Simulation summary

PBEsol predicts that the (110) surface of tetragonal MgY$_2$Ag (#123) (13.0 Å thick) has an E$_{surf}$ of 1.11 J/m². r²SCAN+D3(BJ)-ATM gives As replacing N (site 2 of 2) in monoclinic In$_3$NP$_2$ (#8) (1 of 6 replaced) a substitutional energy of -0.86 eV. r2SCAN predicts that the (010) surface of monoclinic Pb$_5$HgTe$_6$ (#12) (13.5 Å thick) has an E$_{surf}$ of 0.19 J/m². PBEsol gives the (001) surface of FeTi2O5 (Cmcm) (20.0 Å film) a maximum local spin moment of 3.423 Bohr magnetons. HSE06 gives the (11-20) surface of rhombohedral Sc$_2$AsSb (#166) (3.9 Å thick) a valence band maximum below the vacuum level of 5.02 eV. vdW-DF-cx predicts that S replacing N (site 4 of 4) in rhombohedral Ga$_3$AlN$_4$ (#160) (1 of 16 replaced) (remark: doubtful: it includes the strain energy of another functional's geometry) has a substitutional energy of 2.70 eV. r2SCAN predicts that Cd substituting for Fe in ε-FeSi (P213) (1 in 32) has a substitutional energy of 3.59 eV. PBEsol gives the (010) surface of monoclinic PtNi$_3$Si$_4$ (#11) (6.8 Å thick) a mean density of states in a window of roughly ±0.2 eV centred on E$_F$ of 0.443 states/eV per atom. r2SCAN gives rhombohedral Hf$_3$N$_4$ (#166) a formation energy per atom of -1.80 eV/atom. r2SCAN predicts that Co substituting for Cu in ScCu4Sn (F-43m) (1 in 16) has a unit cell dimension a of 7.026 angstrom, a ⟨d$_{NN}$⟩ (dopant site, 6-fold coordination) of 2.498 angstrom and a volume change per atom of -1.050 %. rVV10 predicts that Ge substituting for Ta (site 2 of 2) in 6R-TaSe2 (R3m) (1 in 8) has a unit cell dimension a of 3.569 angstrom, a lattice parameter c of 37.94 angstrom, a ⟨d$_{NN}$⟩ (dopant site, 6-fold coordination) of 2.784 angstrom and a volume change per atom of 2.486 %. r2SCAN gives neutral antisite Cu on the S sublattice in hexagonal KCuS (#194) (24 atoms per supercell) an average outward breathing displacement of the defect's nearest neighbours of 0.117 angstrom and a maximum atomic displacement in the host lattice of 0.117 angstrom. rSCAN predicts that tetragonal MgCuAgGeO$_4$ (#82) (remark: doubtful: it includes the strain energy of another functional's geometry) has a ΔE$_{mix}$ vs. I-4 MgAg$_2$GeO$_4$ and I-4 MgCu$_2$GeO$_4$ of 9.940 meV atom⁻¹. Stillinger-Weber (force field) gives monoclinic Zn$_3$Se$_2$Te (#9) a min. optical phonon freq. at Γ (imag. as negative) of 78.08 cm-1. HISS predicts that the (010) surface of CoCu2Al4 (Cm) (4.1 Å film) has a calculated band gap of 0.00 eV. r2SCAN predicts that a neutral H interstitial defect in orthorhombic AlSi$_2$O$_6$ (#21) (36 atoms per supercell) has a mean density of states in a window of roughly ±0.4 eV centred on E$_F$ of 0.508 states/eV per atom. HSE06 predicts that a neutral Rh-on-Pd antisite in RuRh5Pd2 (I4/mmm) (32-atom cell, from the pure elements) (remark: doubtful: it includes the strain energy of another functional's geometry) has a ΔE$_f$ of -0.06 eV. r2SCAN gives the (010) surface of CdHg2S2Se (Cmc21) (10.9 Å film) a valence band maximum below the vacuum level of 5.83 eV. vdW-DF3-opt1 predicts that trigonal CaMg$_5$P$_4$ (#164) has a calculated width of the largest electronic gap close to E$_F$ of 1.201 eV and a calculated gap between the highest occupied and lowest unoccupied levels of 1.201 eV. r2SCAN gives orthorhombic Ta$_6$WMo$_5$ (#71) a unit cell dimension a of 4.558 angstrom, a b-axis lattice constant of 6.439 angstrom, a lattice parameter c of 13.62 angstrom, a crystallographic density D$_x$ of 14.53 g/cc, a nearest-neighbor distance averaged over all atoms of 2.780 angstrom and a shortest interatomic distance of 2.779 angstrom. HISS gives the (101) surface of tetragonal Ba$_3$In$_2$O$_4$S$_2$ (#139) (12.7 Å thick) a calculated E$_g$ (direct) of 1.946 eV. HSE03+SOC gives the (100) surface of tetragonal SrCaSi$_4$ (#119) (6.5 Å thick) a work function of 3.56 eV. PBEsol gives the (110) surface of monoclinic Rb$_2$Te$_5$ (#12) (6.7 Å thick) an E$_{surf}$ of 0.15 J/m². rev-vdW-DF2 predicts that the (100) surface of orthorhombic Pd$_5$In$_2$Ge (#55) (5.6 Å thick) has a mean density of states in a window of roughly ±0.2 eV centred on E$_F$ of 0.439 states/eV per atom. When ZrTiO4 (Pbcn) is measured, the formation enthalpy is -2024.1 kJ/mol (298 K). SevenNet-0 (machine-learned potential) gives orthorhombic ZrTiO$_4$ (#31) a formation energy per atom of -3.12 eV/atom. r2SCAN predicts that the (100) surface of orthorhombic CuInTe$_2$ (#31) (4.4 Å thick) has a valence band maximum below the vacuum level of 4.84 eV. HSE06 predicts that the (100) surface of tetragonal Nb$_2$Au (#129) (6.7 Å thick) has a calculated band gap of 0.00 eV. PBEsol predicts that orthorhombic CrMn$_5$ (#38) has a V/N of 10.5 Å^3/atom. MACE-MPA-0+D3(BJ) (machine-learned potential) predicts that Bi substituting for Sb (next to 6 Se) in Sb2Se2Te (R3m) (1 in 14) has a substitutional energy of -0.36 eV. r2SCAN predicts that tetragonal Ni$_2$AuGa (#123) has a mean density of states in a window of roughly ±0.4 eV centred on E$_F$ of 0.649 states/eV per atom. PBEsol gives Au substituting for Cu in CuAl2O4 (I41/amd) (1 in 4) a substitutional energy of 2.81 eV. mBEEF gives tetragonal LaPd$_2$Al$_2$ (#129) a mean density of states in a window of roughly ±0.4 eV centred on E$_F$ of 0.691 states/eV per atom.